Simulation summary

- a-SiMgCaOxNy (Si:Mg:Ca = 58:34:8, O:N = 76:24): r2SCAN+rVV10 (remark: a learned potential made the glass) harmonic lattice specific heat CV at 500 K 0.988 kJ/(kg K), harmonic lattice specific heat CV at 600 K 1.04 kJ/(kg K)
- a-Ge₀.₃₃Si₀.₃₄Se₀.₃₃: r2SCAN+rVV10 (remark: a learned potential made the glass; this method failed its lab check; its conductivities tend to be low) thermal conductivity (Allen-Feldman, 300 K) 0.241 W/(m·K), thermal diffusivity at room temperature 0.161 mm²/s
- a-Si₀.₅₃Y₀.₃La₀.₁₇O₁.₇₆₅: r2SCAN+rVV10 (remark: a learned potential made the glass; this method failed its lab check; its conductivities tend to be low) AF thermal conductivity at 600 K 0.780 W/(m·K)
- a-Si₀.₇₆B₀.₂₄O₁.₈₈: r2SCAN meta-GGA (remark: a learned potential made the glass) εs 3.742
- a-Ta₀.₆Zr₀.₃₂Si₀.₀₈O₂.₃: r2SCAN+rVV10 (remark: a learned potential made the glass) mass per unit volume 6.560 g/cm^3, modulus of elasticity in tension 98.915 GPa, cation coordination number (mean) 5.750, average bond length 1.999 angstrom, ΔEf -3.196 eV atom⁻¹
- a-Ti₀.₈₃Ta₀.₁₇O₂.₀₈₅: r2SCAN+rVV10 (remark: a learned potential made the glass) volumetric mass density 4.84 g/cm^3
- a-Si-H (19 at.% H, balance Si, mass density 2.246 g cm⁻³): r2SCAN+rVV10 (remark: a learned potential made the glass) Cahill–Pohl κ_min at room temperature 1.1 W/(m·K), high-temperature limit of the Cahill-Pohl minimum thermal conductivity 1.3 W/(m·K), longitudinal wave velocity 7.26 km s⁻¹, shear-wave velocity VS 4.10 km s⁻¹
- amorphous Hf62Si38 oxynitride with 37% N: r2SCAN+rVV10 (remark: a learned potential made the glass) Cahill–Pohl κ_min at room temperature 0.98 W/(m·K), high-temperature limit of the Cahill-Pohl minimum thermal conductivity 1.1 W/(m·K), longitudinal wave velocity 5.13 km s⁻¹, shear-wave velocity VS 2.75 km s⁻¹